When thermal ALD of NiAl on Al/Ni-terminated NiAl(110) from Ni(dmap)2, then Al(N(CH3)2)3, then H2 (doses: 10 Pa for 2 s then 100 Pa for 10 s then 100 Pa for 10 s, with 5 s purges, dmap: 1-dimethylamino-2-propoxide) is calculated with a mean-field microkinetic model on r2SCAN+rVV10//rev-vdW-DF2 (worse than guessing on published processes) (remark: this model missed its lab check; growth from the precursor alone may be false; the model has no sink for the precursor's carbon, so any that stays limits growth; saturation is unsure, as dense layers rebuild the surface; self-limited growth, off the film's composition, with solid Al2O3 favoured), the net per-cycle Al growth at 300 °C is 1.0 atoms/nm² and the net per-cycle Ni growth at 300 °C is 0.63 atoms/nm².
When one CH4 molecule on free-standing monolayer h-BN with a triangular 16-atom hole (ten B and six N) whose 12 rim atoms are replaced by O (the relaxed defect's two sides differ, and one is called the upper) is calculated with RPBE-D3(0) on r2SCAN+rVV10 geometries (remark: r2SCAN+rVV10 missed its lab check on the few such cases measured), the adsorption energy E_ads (upper-face physisorbed state, negative if bound) is -0.119 eV.
We ran DFT (r2SCAN) on an O vacancy with added Cl near the interface of orthorhombic HfO2(100) on amorphous SiO2 (0.7 Å into the orthorhombic HfO2 from interface 1) (remark: one site in one model; the same calculation in HSE06 missed its lab check) and found that its thermodynamic transition level (+1/-1) with respect to the valence band maximum of orthorhombic HfO2 is 4.69 eV.
We ran TASK on substitutional N on an O site near the amorphous Al2O3/amorphous InGaZn4O7 interface (2.2 Å into the amorphous InGaZn4O7 from interface 1) (remark: one site in one model; the glass itself may hold the carrier; includes a wider rearrangement of the stack; the same calculation in HSE06 missed its lab check) and found that its (+5/+4) charge transition level above the VBM of amorphous InGaZn4O7 is 0.33 eV and its (+4/0) charge transition level above the VBM of amorphous InGaZn4O7 is 0.23 eV.
When As_{i} in ordered Ga0.75Al0.25P (space group P-43m, #215) (an ordered alloy) is calculated with hybrid DFT (HSE06) (remark: the guest may have taken a host atom's site), the nearest-neighbour As–P distance, charge state +1 is 2.33 Å.
When a Zn atom (neighbours O at 1.96, 1.98, 2.07 and 2.24 Å; H at 1.68 Å; nearest metal Zn at 2.74 Å; 1.68 Å from the defect) at two interstitial H from a split H2 (charge 0; as one H on metal and a hydroxyl; the metals nearest to either H are Zn at 1.7 Å, Zn at 1.8 Å, Ga at 2.3 Å, Zn at 2.5 Å and In at 2.7 Å) in amorphous In-Ga-Zn-O (In:Ga:Zn = 1:3:6) is calculated with DFT (r2SCAN) (remark: such values missed their lab check; a learned potential made the glass), the ⁶⁷Zn quadrupolar coupling constant C_Q is 11.8 MHz and the asymmetry parameter η of the electric field gradient tensor is 0.83.
We ran RPBE//rev-vdW-DF2 on the reaction MoO2Br2* → MoO2Br* + Br* on Si-terminated Mo3Si(110) precovered with 11.8 O per nm² (1.35 nm² cell) (remark: the layer has a lower arrangement that the search missed; the saddle has no imaginary mode on a rigid slab; the surface itself rearranges; the layer rearranges into a higher form than its reference, and a lower one may exist) and found that its TS energy shift, covered minus clean surface, gas-referenced is 1.55 eV.
When the band of the Si-O stretch of OH bonded to Si (mixed with the bend of OH bonded to Si; motion of the slab's own bonds; the lower in wavenumber of 2 such; one mode per cell) at the reacting site after the step O-H* + HfCl4 → O-HfCl3* + HCl on α-quartz SiO2(0001) with 9.7 geminal silanols per nm² (1.4 nm² cell) is calculated with DFT (PBEsol) (remark: not checked against measurements; the product may have lower forms; less sure, as it couples to atoms that were held), the IR band intensity per simulation cell (electric field along the surface normal) is 3.9 km/mol.